Relaxed structures from a DFT study of Al(C2H5)3 adsorbed on Al-terminated Al3Ta(110) precovered with 2.9 N(CH3)2 per nm²

They can include metastable forms and reference structures, such as a clean host or a free molecule. Learned potentials proposed many of the starting structures, and made any amorphous part.

A slab (Al67C14H39N4Ta18), relaxed in rev-vdW-DF2 with the first 48 atoms held:
142
Lattice="10.8783 0 0 -2.7196 12.8247 0 0 0 27.5" pbc="T T F"
Al 1.36 2.138 6
Al 4.079 2.138 6
Al 6.799 2.138 6
Al 9.518 2.138 6
Al -1.36 6.412 6
Al 1.36 6.412 6
Al 4.079 6.412 6
Al 6.799 6.412 6
Al -1.36 10.687 6
Al 1.36 10.687 6
Al 4.079 10.687 6
Al 6.799 10.687 6
Al 0 0 7.36
Ta 2.72 0 7.36
Al 5.439 0 7.36
Ta 8.159 0 7.36
Ta 0 4.275 7.36
Al 2.72 4.275 7.36
Ta 5.439 4.275 7.36
Al 8.159 4.275 7.36
Al 0 8.55 7.36
Ta 2.72 8.55 7.36
Al 5.439 8.55 7.36
Ta 8.159 8.55 7.36
Al 1.36 2.138 8.72
Al 4.079 2.138 8.72
Al 6.799 2.138 8.72
Al 9.518 2.138 8.72
Al -1.36 6.412 8.72
Al 1.36 6.412 8.72
Al 4.079 6.412 8.72
Al 6.799 6.412 8.72
Al -1.36 10.687 8.72
Al 1.36 10.687 8.72
Al 4.079 10.687 8.72
Al 6.799 10.687 8.72
Ta 0 0 10.079
Al 2.72 0 10.079
Ta 5.439 0 10.079
Al 8.159 0 10.079
Al 0 4.275 10.079
Ta 2.72 4.275 10.079
Al 5.439 4.275 10.079
Ta 8.159 4.275 10.079
Ta 0 8.55 10.079
Al 2.72 8.55 10.079
Ta 5.439 8.55 10.079
Al 8.159 8.55 10.079
Al 1.348 2.145 11.366
Al 4.078 2.141 11.376
Al 6.801 2.136 11.389
Al -1.344 6.415 11.426
Al 6.794 6.409 11.427
Al 1.361 10.684 11.435
Al 4.074 10.668 11.386
Al 6.799 10.687 11.367
Al 9.512 2.142 11.491
Al 1.363 6.424 11.511
Al 4.072 6.412 11.488
Al -1.364 10.704 11.451
Ta 2.725 0.015 12.827
Ta 0.015 4.252 12.753
Ta 5.444 4.267 12.753
Ta 2.726 8.537 12.776
Ta 8.156 8.583 12.755
Ta 5.421 12.81 12.756
Al 10.85 0.014 12.912
Al 2.727 4.321 12.928
Al 5.429 8.482 12.914
Al 0.001 8.605 12.989
Al 2.722 12.784 12.979
Al 8.182 4.252 13.086
Al 1.337 2.166 13.94
Al 6.789 2.119 13.985
Al 4.126 2.165 13.968
Al 4.093 10.646 13.978
Al 6.753 10.659 13.952
Al 6.847 6.44 14.11
Al 9.481 6.43 14.092
Al 1.441 10.617 14.174
Al -1.434 10.774 14.238
Al 9.501 2.054 14.371
Al 1.31 6.425 14.428
Al 4.161 6.367 14.428
Al 0.241 12.472 15.563
H 2.393 3.912 15.742
N -0.311 6.602 15.719
N 5.749 6.629 15.745
N 2.726 6.005 15.791
H -0.568 8.696 15.887
H 5.606 8.747 15.864
H 8.162 12.059 15.85
H -0.24 4.512 16.01
H 5.941 4.55 16.149
H 7.736 0.6 16.18
N 9.518 1.732 16.208
C -1.799 11.576 16.248
H 1.372 9.665 16.273
H 2.875 8.042 16.383
C 1.414 10.763 16.4
C 2.731 4.682 16.451
C -0.624 7.795 16.513
C 5.944 7.895 16.473
H 3.602 10.698 16.476
H 0.487 2.651 16.643
C -0.499 5.417 16.575
C 6.068 5.515 16.664
H 7.013 8.046 16.706
H 4.387 1.362 16.849
H 2.695 1.819 16.826
H 3.733 4.4 16.806
C 2.777 7.045 16.843
H -1.369 12.46 16.78
C 8.496 0.961 16.89
H 9.324 5.324 16.9
H 9.224 7.728 16.908
H 8.09 9.769 16.943
C 3.367 0.963 17.027
H 7.117 5.585 17.011
C 2.758 11.139 17.038
H 0.609 10.913 17.148
H 2.93 12.225 17.057
C -0.345 2.139 17.152
H 2.049 4.67 17.316
H 8.925 0.067 17.395
H 0.056 7.911 17.375
H 5.387 7.904 17.425
C -2.177 10.585 17.353
H 0.123 5.481 17.485
H 3.632 6.881 17.515
H 1.866 7.022 17.462
H 5.424 5.539 17.561
H 0.083 1.266 17.691
H 7.985 1.559 17.677
H -1.294 10.128 17.827
H 10.134 2.823 17.933
H 2.841 10.765 18.074
H 8.116 11.069 18.154
C 3.219 0.549 18.497
H 2.204 0.175 18.716
H 1.204 12.575 18.775
H 3.4 1.39 19.187

A slab (Al67C14H39N4Ta18), relaxed in rev-vdW-DF2 with the first 48 atoms held:
142
Lattice="10.8783 0 0 -2.7196 12.8247 0 0 0 27.5" pbc="T T F"
Al 1.36 2.138 6
Al 4.079 2.138 6
Al 6.799 2.138 6
Al 9.518 2.138 6
Al -1.36 6.412 6
Al 1.36 6.412 6
Al 4.079 6.412 6
Al 6.799 6.412 6
Al -1.36 10.687 6
Al 1.36 10.687 6
Al 4.079 10.687 6
Al 6.799 10.687 6
Al 0 0 7.36
Ta 2.72 0 7.36
Al 5.439 0 7.36
Ta 8.159 0 7.36
Ta 0 4.275 7.36
Al 2.72 4.275 7.36
Ta 5.439 4.275 7.36
Al 8.159 4.275 7.36
Al 0 8.55 7.36
Ta 2.72 8.55 7.36
Al 5.439 8.55 7.36
Ta 8.159 8.55 7.36
Al 1.36 2.138 8.72
Al 4.079 2.138 8.72
Al 6.799 2.138 8.72
Al 9.518 2.138 8.72
Al -1.36 6.412 8.72
Al 1.36 6.412 8.72
Al 4.079 6.412 8.72
Al 6.799 6.412 8.72
Al -1.36 10.687 8.72
Al 1.36 10.687 8.72
Al 4.079 10.687 8.72
Al 6.799 10.687 8.72
Ta 0 0 10.079
Al 2.72 0 10.079
Ta 5.439 0 10.079
Al 8.159 0 10.079
Al 0 4.275 10.079
Ta 2.72 4.275 10.079
Al 5.439 4.275 10.079
Ta 8.159 4.275 10.079
Ta 0 8.55 10.079
Al 2.72 8.55 10.079
Ta 5.439 8.55 10.079
Al 8.159 8.55 10.079
Al 1.363 2.14 11.397
Al 4.077 2.141 11.396
Al 6.801 2.141 11.395
Al 9.516 2.141 11.395
Al -1.355 6.419 11.446
Al 1.355 6.42 11.446
Al 4.085 6.42 11.444
Al 6.795 6.421 11.445
Al -1.363 10.694 11.443
Al 1.363 10.692 11.437
Al 4.077 10.694 11.438
Al 6.803 10.693 11.442
Ta 0.001 4.242 12.74
Ta 5.44 4.245 12.74
Ta 2.72 8.544 12.746
Ta 8.159 8.546 12.749
Ta 0.003 12.816 12.776
Ta 5.44 12.816 12.776
Al -2.718 12.814 12.894
Al 2.72 12.814 12.891
Al 2.721 4.308 13.045
Al 8.16 4.309 13.045
Al -0.001 8.574 12.976
Al 5.441 8.58 12.97
Al 1.368 2.129 14.012
Al 4.076 2.131 14.009
Al 6.805 2.131 14.007
Al 9.515 2.129 14.006
Al -1.357 6.444 14.172
Al 1.356 6.441 14.172
Al 6.798 6.449 14.168
Al 4.08 6.451 14.165
Al -1.377 10.729 14.185
Al 1.374 10.719 14.166
Al 4.065 10.722 14.168
Al 6.818 10.73 14.184
H 5.416 0.232 15.712
N 0 6.469 15.68
N 5.439 6.49 15.668
N 2.721 10.932 15.679
N 8.159 10.947 15.696
H -0.008 0.248 15.767
H -0.005 4.352 15.881
H 5.425 4.376 15.864
H 0.004 8.567 15.998
H 5.446 8.588 15.99
H 2.72 8.87 16.142
H 8.162 8.877 16.142
C 2.704 12.205 16.407
C -0.005 5.248 16.517
C 5.425 5.27 16.502
C 8.151 12.213 16.451
C 0.001 7.632 16.58
C 5.441 7.652 16.57
C 2.723 9.837 16.666
C 8.161 9.841 16.672
H 8.056 1.708 16.95
H 1.799 12.272 17.042
H 3.619 12.292 17.036
H 5.081 2.396 17.133
H 4.523 5.246 17.142
H -1.833 12.286 17.098
H 7.251 12.279 17.09
H -0.902 5.223 17.163
H 0.89 5.22 17.168
H 6.315 5.235 17.159
H -0.892 7.622 17.229
H 0.893 7.619 17.232
H 4.548 7.641 17.219
H 6.333 7.635 17.221
H -1.823 9.899 17.32
H 1.834 9.9 17.32
H 3.621 9.896 17.309
H 7.269 9.897 17.323
H 2.893 1.122 17.442
H 2.623 2.865 17.543
C 3.136 2.019 18.036
C 8.289 2.019 17.983
H 9.387 2.114 18.046
C 4.654 2.234 18.142
H 7.869 3.031 18.108
H 4.859 3.185 18.675
H 8.177 0.034 18.881
Al 5.742 0.839 19.026
C 7.715 1.031 19.013
H 2.67 1.886 19.025
H 1.294 11.849 19.558
H 3.503 10.545 19.654
H 8.022 1.336 20.034
C 2.175 12.236 20.104
C 3.09 11.075 20.527
H 1.746 12.715 21.005
H 2.567 10.324 21.141
H 3.951 11.431 21.114

A slab (Al67C14H39N4Ta18), relaxed in rev-vdW-DF2 with the first 48 atoms held:
142
Lattice="10.8783 0 0 -2.7196 12.8247 0 0 0 27.5" pbc="T T F"
Al 1.36 2.138 6
Al 4.079 2.138 6
Al 6.799 2.138 6
Al 9.518 2.138 6
Al -1.36 6.412 6
Al 1.36 6.412 6
Al 4.079 6.412 6
Al 6.799 6.412 6
Al -1.36 10.687 6
Al 1.36 10.687 6
Al 4.079 10.687 6
Al 6.799 10.687 6
Al 0 0 7.36
Ta 2.72 0 7.36
Al 5.439 0 7.36
Ta 8.159 0 7.36
Ta 0 4.275 7.36
Al 2.72 4.275 7.36
Ta 5.439 4.275 7.36
Al 8.159 4.275 7.36
Al 0 8.55 7.36
Ta 2.72 8.55 7.36
Al 5.439 8.55 7.36
Ta 8.159 8.55 7.36
Al 1.36 2.138 8.72
Al 4.079 2.138 8.72
Al 6.799 2.138 8.72
Al 9.518 2.138 8.72
Al -1.36 6.412 8.72
Al 1.36 6.412 8.72
Al 4.079 6.412 8.72
Al 6.799 6.412 8.72
Al -1.36 10.687 8.72
Al 1.36 10.687 8.72
Al 4.079 10.687 8.72
Al 6.799 10.687 8.72
Ta 0 0 10.079
Al 2.72 0 10.079
Ta 5.439 0 10.079
Al 8.159 0 10.079
Al 0 4.275 10.079
Ta 2.72 4.275 10.079
Al 5.439 4.275 10.079
Ta 8.159 4.275 10.079
Ta 0 8.55 10.079
Al 2.72 8.55 10.079
Ta 5.439 8.55 10.079
Al 8.159 8.55 10.079
Al 1.356 2.138 11.387
Al 4.078 2.138 11.399
Al 6.805 2.141 11.374
Al -1.356 6.411 11.432
Al 1.351 6.414 11.408
Al 4.08 6.415 11.364
Al -1.366 10.703 11.427
Al 1.369 10.693 11.432
Al 4.084 10.694 11.44
Al 9.506 2.146 11.492
Al 6.801 6.41 11.477
Al 6.804 10.697 11.456
Ta 0.007 4.24 12.737
Ta 2.724 8.53 12.715
Ta 8.174 8.531 12.728
Ta 8.151 0.014 12.766
Ta 0.015 12.807 12.785
Al -0.005 0.028 12.919
Ta 5.425 4.273 12.858
Al 0.011 8.575 12.926
Al 2.721 12.804 12.912
Al 2.694 4.282 12.969
Al 8.187 4.307 13.082
Al 5.462 8.582 13.059
Al 4.008 6.462 13.932
Al 4.055 2.124 14.019
Al 6.815 2.112 13.957
Al 1.375 2.151 13.993
Al 1.328 6.411 14.081
Al -1.339 6.484 14.148
Al -1.331 10.679 14.121
Al 1.426 10.662 14.181
Al 4.121 10.744 14.159
Al 6.843 10.754 14.212
Al 6.8 6.489 14.273
Al 9.524 2.093 14.385
N 0.059 6.538 15.631
Al 5.239 4.767 15.746
N 2.794 10.806 15.675
N 8.29 10.833 15.653
H 5.403 0.086 15.845
H -0.177 4.454 15.799
H 0.203 0.113 15.906
H 8.263 8.748 15.938
H 0.281 8.625 15.957
H 2.994 8.72 16.004
H 2.835 6.051 16.126
N 9.52 1.899 16.245
H 6.3 7.807 16.182
H 7.663 0.905 16.283
C 6.464 6.726 16.364
H 2.914 4.351 16.524
C -0.001 5.314 16.456
C 0.255 7.686 16.53
C 8.272 9.662 16.544
C -2.349 12.023 16.485
C 2.715 12.026 16.493
H 4.633 1.928 16.65
C 3.472 5.304 16.635
C 2.994 9.656 16.581
H 0.556 2.708 16.663
H 6.994 3.152 16.724
H 8.596 6.88 16.749
H -1.311 12.025 16.868
C 8.494 1.161 16.956
H 0.94 5.159 17.005
H 5.565 6.493 16.962
C 6.046 3.559 17.11
H 1.207 7.577 17.077
H 3.962 9.748 17.109
H 1.803 12.022 17.118
C -0.326 2.3 17.182
H -0.822 5.375 17.187
C 7.691 6.511 17.247
H -1.712 9.658 17.192
H 7.38 9.677 17.199
H 3.591 12.109 17.16
H -0.551 7.747 17.28
H 2.195 9.617 17.343
H 8.876 0.207 17.378
H 7.849 12.024 17.352
C 5.085 2.441 17.523
H 7.855 5.445 17.455
H 0.025 1.444 17.792
H 8.088 1.744 17.806
H 10.186 3.063 17.901
H 6.316 4.145 18.007
H 5.571 1.655 18.128
H 4.241 2.832 18.112
C 3.564 5.702 18.116
H 3.943 6.732 18.234
H 7.611 7.032 18.218
H 2.582 5.671 18.621
H 4.24 5.045 18.685

A slab (Al67C14H39N4Ta18), relaxed in rev-vdW-DF2 with the first 48 atoms held:
142
Lattice="10.8783 0 0 -2.7196 12.8247 0 0 0 27.5" pbc="T T F"
Al 1.36 2.138 6
Al 4.079 2.138 6
Al 6.799 2.138 6
Al 9.518 2.138 6
Al -1.36 6.412 6
Al 1.36 6.412 6
Al 4.079 6.412 6
Al 6.799 6.412 6
Al -1.36 10.687 6
Al 1.36 10.687 6
Al 4.079 10.687 6
Al 6.799 10.687 6
Al 0 0 7.36
Ta 2.72 0 7.36
Al 5.439 0 7.36
Ta 8.159 0 7.36
Ta 0 4.275 7.36
Al 2.72 4.275 7.36
Ta 5.439 4.275 7.36
Al 8.159 4.275 7.36
Al 0 8.55 7.36
Ta 2.72 8.55 7.36
Al 5.439 8.55 7.36
Ta 8.159 8.55 7.36
Al 1.36 2.138 8.72
Al 4.079 2.138 8.72
Al 6.799 2.138 8.72
Al 9.518 2.138 8.72
Al -1.36 6.412 8.72
Al 1.36 6.412 8.72
Al 4.079 6.412 8.72
Al 6.799 6.412 8.72
Al -1.36 10.687 8.72
Al 1.36 10.687 8.72
Al 4.079 10.687 8.72
Al 6.799 10.687 8.72
Ta 0 0 10.079
Al 2.72 0 10.079
Ta 5.439 0 10.079
Al 8.159 0 10.079
Al 0 4.275 10.079
Ta 2.72 4.275 10.079
Al 5.439 4.275 10.079
Ta 8.159 4.275 10.079
Ta 0 8.55 10.079
Al 2.72 8.55 10.079
Ta 5.439 8.55 10.079
Al 8.159 8.55 10.079
Al 1.363 2.143 11.437
Al 4.077 2.144 11.438
Al 6.803 2.143 11.442
Al 9.516 2.144 11.443
Al -1.357 6.415 11.397
Al 1.358 6.416 11.396
Al 4.082 6.416 11.395
Al 6.797 6.416 11.394
Al -1.364 10.695 11.446
Al 1.365 10.695 11.444
Al 4.075 10.696 11.446
Al 6.803 10.694 11.446
Ta 2.72 8.52 12.74
Ta 8.159 8.517 12.74
Ta 0 12.82 12.746
Ta 5.44 12.821 12.749
Ta 0.003 4.266 12.777
Ta 5.441 4.266 12.776
Al 2.72 4.265 12.891
Al 8.16 4.265 12.894
Al -0.001 0.024 12.976
Al 5.441 0.031 12.97
Al 0.001 8.583 13.045
Al 5.44 8.584 13.045
Al -1.352 6.404 14.013
Al 1.357 6.406 14.009
Al 4.085 6.406 14.006
Al 6.796 6.404 14.005
Al 1.375 2.17 14.167
Al 4.066 2.173 14.168
Al 6.818 2.18 14.184
Al 9.502 2.18 14.185
Al -1.363 10.716 14.172
Al 1.36 10.727 14.165
Al 4.079 10.724 14.168
Al 6.802 10.719 14.172
N 2.723 2.382 15.68
N 8.159 2.398 15.695
H 2.692 4.507 15.716
N 8.159 10.743 15.68
N 2.719 10.766 15.668
H 8.15 4.524 15.765
H 8.152 8.626 15.881
H 2.706 8.652 15.864
H 0.004 0.016 15.999
H 5.446 0.039 15.99
H 2.722 0.32 16.142
H 8.165 0.329 16.143
C 2.705 3.655 16.409
C 8.152 3.664 16.45
C 2.705 9.546 16.502
C 8.153 9.522 16.517
C 2.723 11.928 16.569
C 8.161 11.907 16.58
C 2.725 1.287 16.666
C 8.163 1.293 16.672
H 5.364 6.042 16.93
H 3.624 3.744 17.034
H 1.805 3.718 17.05
H 7.253 3.731 17.09
H 9.047 3.739 17.096
H 2.38 6.671 17.13
H 1.803 9.522 17.142
H -1.83 9.493 17.167
H 3.595 9.511 17.159
H 7.256 9.498 17.163
H -1.825 11.892 17.232
H 1.83 11.916 17.219
H 3.615 11.911 17.22
H 7.267 11.896 17.23
H 1.836 1.349 17.321
H 3.623 1.345 17.309
H 7.271 1.348 17.323
H 9.057 1.352 17.32
H 0.207 5.377 17.468
H -0.077 7.118 17.566
C 5.607 6.344 17.963
H 6.705 6.445 18.015
C 0.449 6.278 18.055
C 1.965 6.508 18.145
H 5.182 7.352 18.103
H 2.166 7.463 18.671
H 5.519 4.35 18.845
Al 3.08 5.13 19.022
C 5.051 5.343 18.989
H -0.006 6.145 19.051
H 1.382 3.297 19.594
H 3.611 2.022 19.658
H 5.364 5.641 20.01
C 2.268 3.699 20.121
C 3.205 2.552 20.535
H 1.848 4.178 21.028
H 4.071 2.923 21.106
H 2.703 1.798 21.163

A slab (Al67C14H39N4Ta18), relaxed in rev-vdW-DF2 with the first 48 atoms held:
142
Lattice="10.8783 0 0 -2.7196 12.8247 0 0 0 27.5" pbc="T T F"
Al 1.36 2.138 6
Al 4.079 2.138 6
Al 6.799 2.138 6
Al 9.518 2.138 6
Al -1.36 6.412 6
Al 1.36 6.412 6
Al 4.079 6.412 6
Al 6.799 6.412 6
Al -1.36 10.687 6
Al 1.36 10.687 6
Al 4.079 10.687 6
Al 6.799 10.687 6
Al 0 0 7.36
Ta 2.72 0 7.36
Al 5.439 0 7.36
Ta 8.159 0 7.36
Ta 0 4.275 7.36
Al 2.72 4.275 7.36
Ta 5.439 4.275 7.36
Al 8.159 4.275 7.36
Al 0 8.55 7.36
Ta 2.72 8.55 7.36
Al 5.439 8.55 7.36
Ta 8.159 8.55 7.36
Al 1.36 2.138 8.72
Al 4.079 2.138 8.72
Al 6.799 2.138 8.72
Al 9.518 2.138 8.72
Al -1.36 6.412 8.72
Al 1.36 6.412 8.72
Al 4.079 6.412 8.72
Al 6.799 6.412 8.72
Al -1.36 10.687 8.72
Al 1.36 10.687 8.72
Al 4.079 10.687 8.72
Al 6.799 10.687 8.72
Ta 0 0 10.079
Al 2.72 0 10.079
Ta 5.439 0 10.079
Al 8.159 0 10.079
Al 0 4.275 10.079
Ta 2.72 4.275 10.079
Al 5.439 4.275 10.079
Ta 8.159 4.275 10.079
Ta 0 8.55 10.079
Al 2.72 8.55 10.079
Ta 5.439 8.55 10.079
Al 8.159 8.55 10.079
Al 1.362 2.14 11.397
Al 4.077 2.141 11.396
Al 6.801 2.141 11.395
Al 9.516 2.141 11.395
Al -1.355 6.42 11.446
Al 1.355 6.42 11.446
Al 4.084 6.42 11.444
Al 6.794 6.421 11.446
Al -1.363 10.693 11.444
Al 1.363 10.693 11.437
Al 4.076 10.694 11.438
Al 6.803 10.693 11.442
Ta 0 4.242 12.74
Ta 5.439 4.245 12.74
Ta 2.719 8.545 12.746
Ta 8.159 8.546 12.749
Ta 0.002 12.816 12.776
Ta 5.44 12.816 12.776
Al 2.72 12.814 12.891
Al 8.16 12.814 12.894
Al 2.721 4.308 13.045
Al 8.159 4.308 13.045
Al -0.002 8.574 12.976
Al 5.44 8.581 12.97
Al 1.367 2.129 14.012
Al 4.076 2.131 14.008
Al 6.804 2.131 14.006
Al 9.515 2.129 14.006
Al -1.357 6.443 14.172
Al 1.356 6.441 14.172
Al 6.798 6.449 14.168
Al 4.08 6.452 14.165
Al -1.377 10.73 14.186
Al 1.373 10.719 14.166
Al 4.064 10.723 14.169
Al 6.817 10.73 14.184
H 5.411 0.232 15.713
N 0 6.468 15.68
N 5.438 6.491 15.668
N 2.719 10.932 15.679
N 8.157 10.947 15.696
H -0.007 0.248 15.767
H -0.004 4.351 15.881
H 5.426 4.377 15.864
H 0.002 8.566 15.999
H 5.444 8.589 15.989
H 2.718 8.87 16.142
H 8.162 8.878 16.142
C 2.697 12.205 16.408
C -0.004 5.247 16.517
C 5.423 5.272 16.502
C 8.147 12.213 16.451
C 0 7.631 16.581
C 5.44 7.654 16.569
C 2.72 9.837 16.666
C 8.16 9.842 16.672
H 8.019 1.72 16.952
H 1.79 12.27 17.038
H 3.609 12.293 17.042
H 5.031 2.397 17.112
H 4.519 5.247 17.139
H -1.841 12.285 17.104
H 7.243 12.281 17.085
H -0.902 5.221 17.163
H 0.89 5.22 17.168
H 6.311 5.238 17.162
H -0.893 7.62 17.23
H 0.892 7.618 17.232
H 4.546 7.642 17.218
H 6.332 7.637 17.221
H -1.824 9.9 17.32
H 1.829 9.9 17.319
H 3.617 9.897 17.311
H 7.268 9.896 17.323
H 2.856 1.1 17.418
H 2.567 2.841 17.502
C 3.085 2.004 18.006
C 8.241 2.047 17.983
C 4.599 2.237 18.121
H 9.338 2.151 18.053
H 7.812 3.057 18.091
H 4.79 3.194 18.647
H 8.139 0.074 18.909
Al 5.696 0.86 19.022
C 7.667 1.069 19.022
H 2.614 1.875 18.994
H 1.253 11.867 19.563
H 3.465 10.568 19.664
H 7.962 1.391 20.041
C 2.134 12.259 20.106
C 3.052 11.103 20.534
H 1.703 12.741 21.005
H 3.913 11.464 21.118
H 2.531 10.354 21.154

A slab (Al67C14H39N4Ta18), relaxed in rev-vdW-DF2 with the first 48 atoms held:
142
Lattice="10.8783 0 0 -2.7196 12.8247 0 0 0 32.5" pbc="T T F"
Al 1.36 2.138 6
Al 4.079 2.138 6
Al 6.799 2.138 6
Al 9.518 2.138 6
Al -1.36 6.412 6
Al 1.36 6.412 6
Al 4.079 6.412 6
Al 6.799 6.412 6
Al -1.36 10.687 6
Al 1.36 10.687 6
Al 4.079 10.687 6
Al 6.799 10.687 6
Al 0 0 7.36
Ta 2.72 0 7.36
Al 5.439 0 7.36
Ta 8.159 0 7.36
Ta 0 4.275 7.36
Al 2.72 4.275 7.36
Ta 5.439 4.275 7.36
Al 8.159 4.275 7.36
Al 0 8.55 7.36
Ta 2.72 8.55 7.36
Al 5.439 8.55 7.36
Ta 8.159 8.55 7.36
Al 1.36 2.138 8.72
Al 4.079 2.138 8.72
Al 6.799 2.138 8.72
Al 9.518 2.138 8.72
Al -1.36 6.412 8.72
Al 1.36 6.412 8.72
Al 4.079 6.412 8.72
Al 6.799 6.412 8.72
Al -1.36 10.687 8.72
Al 1.36 10.687 8.72
Al 4.079 10.687 8.72
Al 6.799 10.687 8.72
Ta 0 0 10.079
Al 2.72 0 10.079
Ta 5.439 0 10.079
Al 8.159 0 10.079
Al 0 4.275 10.079
Ta 2.72 4.275 10.079
Al 5.439 4.275 10.079
Ta 8.159 4.275 10.079
Ta 0 8.55 10.079
Al 2.72 8.55 10.079
Ta 5.439 8.55 10.079
Al 8.159 8.55 10.079
Al 1.362 2.134 11.413
Al 4.094 2.132 11.433
Al 6.793 2.132 11.432
Al 9.515 2.132 11.421
Al -1.356 6.407 11.414
Al 1.368 6.413 11.432
Al 4.067 6.411 11.435
Al 6.797 6.404 11.409
Al -1.357 10.685 11.433
Al 1.353 10.682 11.449
Al 4.085 10.677 11.448
Al 6.797 10.682 11.432
Ta 8.163 0.008 12.741
Ta 5.44 4.297 12.735
Ta 2.714 8.572 12.75
Ta 2.721 0.03 12.753
Ta 0 4.292 12.784
Ta 8.162 8.549 12.765
Al 2.729 4.269 12.922
Al 0.003 8.544 12.931
Al 5.43 8.54 12.928
Al 8.148 4.263 13.021
Al 2.725 12.796 12.963
Al 8.157 12.806 13.053
Al 1.363 2.127 14.046
Al 6.798 6.405 14.035
Al 9.505 6.405 14.05
Al 6.808 2.114 14.136
Al 9.516 2.123 14.052
Al 1.377 6.411 14.149
Al 6.806 10.648 14.135
Al -1.367 10.654 14.137
Al 4.118 2.153 14.159
Al 4.058 6.397 14.163
Al 1.331 10.66 14.2
Al 4.111 10.662 14.198
N 5.484 2.023 15.67
N 2.691 6.21 15.677
N -0.093 10.537 15.684
N 5.534 10.521 15.683
H 2.741 4.09 15.811
H -0.055 8.424 15.89
H 5.473 8.406 15.872
H 2.705 12.739 15.929
H 5.548 4.129 15.961
H -0.136 12.637 16.002
H 5.599 12.615 16.017
H 2.713 8.292 16.092
C 5.467 0.832 16.534
C 2.599 4.966 16.459
C -0.184 9.322 16.51
C 5.614 9.298 16.499
C 5.616 3.204 16.551
C 2.688 7.335 16.634
C -0.212 11.705 16.58
C 5.668 11.679 16.589
H 1.607 4.878 16.938
H 6.602 9.218 16.99
H -1.172 9.257 17.003
H 6.593 3.19 17.07
H -1.19 11.696 17.1
H 6.646 11.657 17.107
H 6.373 0.798 17.163
H 4.589 0.855 17.204
H 3.37 4.948 17.249
H 4.821 3.2 17.318
H 1.783 7.302 17.265
H 3.567 7.273 17.3
H 0.593 9.329 17.294
H 4.837 9.307 17.284
H 0.581 11.686 17.349
H 1.549 2.082 17.36
H 4.875 11.66 17.359
C 1.51 2.017 18.462
H -0.563 2.659 18.608
H 1.354 0.956 18.714
H 2.511 2.288 18.839
H 0.577 3.964 18.753
C 0.415 2.912 19.062
Al 0.179 2.921 21.026
H 9.347 4.836 21.048
H 1.666 0.906 21.625
C 9.758 4.176 21.832
C 1.229 1.734 22.21
H 8.891 3.595 22.202
H 2.103 2.31 22.573
H 0.267 5.676 22.658
C -0.562 5.029 22.989
H 10.495 0.537 23.109
C 0.458 1.176 23.422
H 9.549 5.692 23.422
H -0.174 4.407 23.81
H 0.033 1.979 24.043
H 1.098 0.564 24.078
